First-principles data

compound  symmetry  system  theory  remark  result
Zr2S  P63/mmc  neutral S vacancy, 24-atom cell  HSE06  -  N(E) within ~0.4 eV of EF 0.410 states/eV per atom
Ta7Mo  #10  -  HSE06  -  N(E) within ~0.4 eV of EF 0.919 states/eV per atom
Zr4V8W4CN7  #42  -  GGA-PBEsol  -  N(E) within ~0.4 eV of EF 0.500 states/eV per atom; excess enthalpy over a mechanical mixture of Pmma ZrV2WN2 and Pmma ZrV2WC2 4.174 meV per atom
VNi  #62  -  HSE06  -  N(E) within ~0.4 eV of EF 0.573 states/eV per atom
Fe9Se4S4  #139  -  SOGGA  doubtful  N(E) within ~0.4 eV of EF 1.031 states/eV per atom; spin polarisation in the vicinity of the Fermi level -56.23 %; max. atomic spin moment ms 1.207 μB
InGa4P2Sb3  #160  -  HSE06  -  N(E) within ~0.4 eV of EF 0.028 states/eV per atom
Ti11Sb5  C2  -  TM  -  N(E) within ~0.4 eV of EF 1.029 states/eV per atom
In2Al2N3P  #156  point defect Vac(Al)^{0} (site 1 of 2), supercell of 32 atoms  r²SCAN  -  N(E) within ~0.4 eV of EF 0.194 states/eV per atom
BaZn5  Cmcm  -  optB88-vdW  -  N(E) within ~0.4 eV of EF 0.398 states/eV per atom
SrNbO3  R-3c  neutral Nb vacancy, 40-atom cell  optB88-vdW  doubtful  N(E) within ~0.4 eV of EF 0.143 states/eV per atom
TaW2N3  #156  point defect Vac(N)^{0} (site 4 of 6), supercell of 48 atoms  r²SCAN  -  N(E) within ~0.4 eV of EF 0.520 states/eV per atom
Y4Zn3Sn  #166  -  r²SCAN  -  N(E) within ~0.4 eV of EF 0.597 states/eV per atom
Pt3NiAl4  #123  point defect Vac(Pt)^{0} (14-fold site), supercell of 32 atoms  GGA-PBEsol  -  N(E) within ~0.4 eV of EF 0.360 states/eV per atom
Ta5Nb3N6  #12  -  vdW-DF-cx  -  N(E) within ~0.4 eV of EF 0.351 states/eV per atom
yttrium disilicide  #70  -  GGA-PBEsol  -  N(E) within ~0.4 eV of EF 0.414 states/eV per atom
BaMnAl3  Pm-3m  K substituting for Ba, 1 in 8  r²SCAN  -  N(E) within ~0.4 eV of EF 0.397 states/eV per atom
YIrGa  Pnma  -  r2SCAN+SOC  -  N(E) within ~0.4 eV of EF 0.551 states/eV per atom
Ti2NbMoSe8  #1  point defect Sb(Se) (site 1 of 4), 1 in every 32 substituted  rVV10  -  N(E) within ~0.4 eV of EF 0.572 states/eV per atom
TiPt5P  #123  point defect Cl(P), 1 in every 4 substituted  GGA-PBEsol  -  N(E) within ~0.4 eV of EF 0.526 states/eV per atom
MgGa  Cmcm  -  SCAN  -  N(E) within ~0.4 eV of EF 0.285 states/eV per atom
CuAuSn  #139  point defect Li(Cu), 1 in every 10 substituted  LDA  -  N(E) within ~0.4 eV of EF 0.305 states/eV per atom
SrY2Al9  #166  point defect Vac(Sr)^{0}, supercell of 48 atoms  GGA-PBEsol  -  N(E) within ~0.4 eV of EF 0.441 states/eV per atom
Zr2Si2TeSe  #99  -  HSE06  -  N(E) within ~0.4 eV of EF 0.129 states/eV per atom
BaAg2Zn2  #69  -  GGA-PBEsol  -  N(E) within ~0.4 eV of EF 0.494 states/eV per atom